According to DFT-r2SCAN, a Ga atom (bonded to 4 O; to 5 O without the defect; 2.24 Å from the defect) at an O vacancy holding one H (charge +1; as H on metal; the missing O was bonded to 3 Ga; nearest metals Ga at 2.0 Å, Ga at 2.1 Å, Ga at 2.2 Å, In at 3.5 Å and In at 3.7 Å) in amorphous In-Ga-O with In:Ga = 1:5 (remark: not checked against measurements; a learned potential made the glass; without the cell's charged background, about 0.2 eV higher per unit of positive charge; with the core hole its sign may differ) has a Ga 1s BE shift (initial state only) vs. mean Ga BE of the defect-free film of 0.34 eV and a defect-induced initial-state shift in the Ga 1s binding energy of the same atom of 0.29 eV.
According to DFT-r2SCAN, a Ga atom (bonded to 5 O; 3.13 Å from the defect) at interstitial H (charge -1; as H on metal; nearest metals Zn at 1.7 Å, Zn at 1.8 Å, Zn at 1.9 Å, Zn at 2.4 Å and Ga at 3.1 Å) in amorphous In-Ga-Zn-O (In:Ga:Zn = 1:3:6) (remark: not checked against measurements; a learned potential made the glass; usually not the lowest form at this charge; includes a lasting rearrangement of the glass; without the cell's charged background, about 0.2 eV higher per unit of positive charge; with the core hole its sign may differ) has a Ga 1s BE shift (initial state only) vs. mean Ga BE of the defect-free film of -0.09 eV and a defect-induced initial-state shift in the Ga 1s binding energy of the same atom of 0.00 eV.
According to DFT-r2SCAN, a Ga atom (bonded to 4 O; 3.36 Å from the defect) at interstitial H (charge -1; as H on metal; nearest metals Zn at 1.7 Å, Ga at 1.7 Å, Ga at 3.2 Å, Ga at 3.3 Å and Ga at 3.4 Å) in amorphous Ga-Zn-O with Ga:Zn = 2:1 (remark: not checked against measurements; a learned potential made the glass; usually not the lowest form at this charge; includes a lasting rearrangement of the glass; without the cell's charged background, about 0.2 eV higher per unit of positive charge; with the core hole its sign may differ) has a Ga 1s BE shift (initial state only) vs. mean Ga BE of the defect-free film of 0.02 eV and a defect-induced initial-state shift in the Ga 1s binding energy of the same atom of 0.00 eV.
At the DFT-r2SCAN level, a Ga atom (bonded to 5 O; 2.66 Å from the defect) at an O vacancy with one H 3.0 Å away (charge +1; as H on metal; the missing O was bonded to 2 In and 2 Ga; the metals nearest to the vacant site are In at 2.2 Å, Ga at 2.4 Å, Ga at 2.4 Å, In at 2.8 Å and Ga at 3.4 Å) in amorphous In-Ga-O with In:Ga = 1:1 (remark: not checked against measurements; a learned potential made the glass; without the cell's charged background, about 0.2 eV higher per unit of positive charge; with the core hole its sign may differ) shows a Ga 1s BE shift (initial state only) vs. mean Ga BE of the defect-free film of -0.17 eV and a defect-induced initial-state shift in the Ga 1s binding energy of the same atom of -0.05 eV.
According to DFT-r2SCAN, a Ga atom (bonded to 5 O; 3.04 Å from the defect) at an O vacancy (charge +2; the missing O was bonded to 3 Ga; nearest metals Ga at 2.4 Å, Ga at 2.7 Å, Ga at 2.8 Å, Ga at 3.0 Å and Ga at 3.0 Å) in amorphous Ga2O3 (remark: not checked against measurements; a learned potential made the glass; without the cell's charged background, about 0.2 eV higher per unit of positive charge; with the core hole its sign may differ) has a Ga 1s BE shift (initial state only) vs. mean Ga BE of the defect-free film of 0.16 eV and a defect-induced initial-state shift in the Ga 1s binding energy of the same atom of 0.20 eV.
According to DFT-r2SCAN, a Ga atom (with a share of the trapped electrons; neighbours O at 1.86, 1.93 and 1.93 Å; nearest metal Ga at 2.46 Å; 1.7 Å from the defect) at an O vacancy with one H 2.1 Å away (charge -1; as H on metal; the missing O was bonded to 3 Ga; the metals nearest to the vacant site are Ga at 1.5 Å, Ga at 1.7 Å, Ga at 2.5 Å, Ga at 3.5 Å and Zn at 3.5 Å) in amorphous Ga-Zn-O with Ga:Zn = 5:1 (remark: not checked against measurements; a learned potential made the glass; metals trap two of the electrons; without the cell's charged background, about 0.2 eV higher per unit of positive charge; with the core hole its sign may differ) has a Ga 1s BE shift (initial state only) vs. mean Ga BE of the defect-free film of -0.25 eV and a defect-induced initial-state shift in the Ga 1s binding energy of the same atom of -0.43 eV.
At the DFT-r2SCAN level, a Ga atom (bonded to 4 O; 3.78 Å from the defect) at an O vacancy with one H 2.2 Å away (charge -1; as H on metal; the missing O was bonded to 2 Ga and 2 Zn; the metals nearest to the vacant site are Ga at 1.4 Å, Ga at 1.6 Å, Zn at 2.1 Å, Zn at 2.6 Å and Zn at 2.7 Å) in amorphous Ga-Zn-O with Ga:Zn = 1:1 (remark: not checked against measurements; a learned potential made the glass; metals trap two of the electrons; without the cell's charged background, about 0.2 eV higher per unit of positive charge; with the core hole its sign may differ) shows a Ga 1s BE shift (initial state only) vs. mean Ga BE of the defect-free film of -0.34 eV and a defect-induced initial-state shift in the Ga 1s binding energy of the same atom of -0.02 eV.
At the DFT-r2SCAN level, a Ga atom (bonded to 4 O; 2.84 Å from the defect) at an O vacancy with one H 4.3 Å away (charge -1; as H on metal; the missing O was bonded to 2 In and 2 Zn; the metals nearest to the vacant site are In at 1.7 Å, Zn at 1.9 Å, Zn at 2.0 Å, Zn at 2.6 Å and Zn at 3.3 Å) in amorphous In-Ga-Zn-O (In:Ga:Zn = 1:1:2) (remark: not checked against measurements; a learned potential made the glass; it may ionize in a larger cell; metals trap two of the electrons, and in HSE06 such forms are almost never as stable as charge +1; includes a lasting rearrangement of the glass; without the cell's charged background, about 0.2 eV higher per unit of positive charge; with the core hole its sign may differ) shows a Ga 1s BE shift (initial state only) vs. mean Ga BE of the defect-free film of 0.14 eV and a defect-induced initial-state shift in the Ga 1s binding energy of the same atom of 0.03 eV.
At the DFT-r2SCAN level, a Ga atom (bonded to 5 O; 3.75 Å from the defect) at interstitial H (charge -1; as H on metal; nearest metals Zn at 1.7 Å, Ga at 2.0 Å, In at 2.2 Å, In at 2.3 Å and Zn at 2.9 Å) in amorphous In-Ga-Zn-O (In:Ga:Zn = 2:3:1) (remark: not checked against measurements; a learned potential made the glass; usually not the lowest form at this charge; without the cell's charged background, about 0.2 eV higher per unit of positive charge; with the core hole its sign may differ) shows a Ga 1s BE shift (initial state only) vs. mean Ga BE of the defect-free film of 0.18 eV and a defect-induced initial-state shift in the Ga 1s binding energy of the same atom of -0.06 eV.
At the DFT-r2SCAN level, a Ga atom (bonded to 4 O; 2.55 Å from the defect) at interstitial H (charge -1; as H on metal; nearest metals Ga at 1.5 Å, Ga at 2.6 Å, Zn at 2.9 Å, Zn at 3.0 Å and Ga at 3.1 Å) in amorphous Ga-Zn-O with Ga:Zn = 1:2 (remark: not checked against measurements; a learned potential made the glass; usually not the lowest form at this charge; includes a lasting rearrangement of the glass; without the cell's charged background, about 0.2 eV higher per unit of positive charge; with the core hole its sign may differ) shows a Ga 1s BE shift (initial state only) vs. mean Ga BE of the defect-free film of -0.29 eV and a defect-induced initial-state shift in the Ga 1s binding energy of the same atom of -0.74 eV.
At the DFT-r2SCAN level, a Ga atom (bonded to 5 O; to 4 O without the defect; 3.67 Å from the defect) at an O vacancy (charge +2; the missing O was bonded to 2 In and 2 Ga; nearest metals Ga at 2.3 Å, In at 2.3 Å, Ga at 2.4 Å, In at 2.6 Å and Ga at 3.4 Å) in amorphous In-Ga-O with In:Ga = 3:1 (remark: not checked against measurements; a learned potential made the glass; includes a lasting rearrangement of the glass; without the cell's charged background, about 0.2 eV higher per unit of positive charge; with the core hole its sign may differ) shows a Ga 1s BE shift (initial state only) vs. mean Ga BE of the defect-free film of 0.47 eV and a defect-induced initial-state shift in the Ga 1s binding energy of the same atom of 0.54 eV.
According to DFT-r2SCAN, a Ga atom (bonded to 4 O; 2.46 Å from the defect) at interstitial H (charge -1; as H on metal; nearest metals In at 1.8 Å, Ga at 2.5 Å, Zn at 2.7 Å, In at 3.0 Å and Ga at 3.1 Å) in amorphous In-Ga-Zn-O (In:Ga:Zn = 3:2:1) (remark: not checked against measurements; a learned potential made the glass; usually not the lowest form at this charge; without the cell's charged background, about 0.2 eV higher per unit of positive charge; with the core hole its sign may differ) has a Ga 1s BE shift (initial state only) vs. mean Ga BE of the defect-free film of -0.32 eV and a defect-induced initial-state shift in the Ga 1s binding energy of the same atom of -0.12 eV.
At the DFT-r2SCAN level, a Ga atom (bonded to 5 O; 2.48 Å from the defect) at interstitial H (charge -1; as a hydroxyl; nearest metals Zn at 2.4 Å, Ga at 2.5 Å, In at 2.6 Å, Zn at 2.7 Å and Zn at 2.7 Å) in amorphous In-Ga-Zn-O (In:Ga:Zn = 1:4:1) (remark: not checked against measurements; a learned potential made the glass; it may ionize in a larger cell; metals trap two of the electrons, and in HSE06 such forms are almost never as stable as charge +1; without the cell's charged background, about 0.2 eV higher per unit of positive charge; with the core hole its sign may differ) shows a Ga 1s BE shift (initial state only) vs. mean Ga BE of the defect-free film of -0.27 eV and a defect-induced initial-state shift in the Ga 1s binding energy of the same atom of -0.21 eV.
According to DFT-r2SCAN, a Ga atom (bonded to 4 O; 3.62 Å from the defect) at an O vacancy (charge 0; the missing O was bonded to 1 In and 3 Zn; nearest metals Zn at 1.5 Å, Zn at 1.6 Å, Zn at 1.6 Å, In at 2.4 Å and Zn at 3.6 Å) in amorphous In-Ga-Zn oxide (In:Ga:Zn = 1:1:4) (remark: not checked against measurements; a learned potential made the glass; with the core hole its sign may differ) has a Ga 1s BE shift (initial state only) vs. mean Ga BE of the defect-free film of -0.16 eV and a defect-induced initial-state shift in the Ga 1s binding energy of the same atom of -0.03 eV.
According to DFT-r2SCAN, a Ga atom (bonded to 5 O; 3.56 Å from the defect) at interstitial H (charge -1; as a hydroxyl; nearest metals In at 2.6 Å, In at 2.7 Å, In at 2.7 Å, In at 2.7 Å and In at 2.7 Å) in amorphous In-Ga-Zn-O (In:Ga:Zn = 4:1:1) (remark: not checked against measurements; a learned potential made the glass; the structure isn't a minimum in HSE06; it may ionize in a larger cell; metals trap two of the electrons, and in HSE06 such forms are almost never as stable as charge +1; without the cell's charged background, about 0.2 eV higher per unit of positive charge; with the core hole its sign may differ) has a Ga 1s BE shift (initial state only) vs. mean Ga BE of the defect-free film of 0.01 eV and a defect-induced initial-state shift in the Ga 1s binding energy of the same atom of 0.02 eV.
According to DFT-r2SCAN, a Ga atom (bonded to 4 O; 3.48 Å from the defect) at an O vacancy (charge 0; the missing O was bonded to 1 In and 2 Ga; nearest metals Ga at 1.4 Å, Ga at 1.5 Å, In at 3.3 Å, In at 3.4 Å and Ga at 3.5 Å) in amorphous In-Ga-Zn-O (In:Ga:Zn = 1:2:1) (remark: not checked against measurements; a learned potential made the glass; includes a lasting rearrangement of the glass; with the core hole its sign may differ) has a Ga 1s BE shift (initial state only) vs. mean Ga BE of the defect-free film of 0.13 eV and a defect-induced initial-state shift in the Ga 1s binding energy of the same atom of -0.12 eV.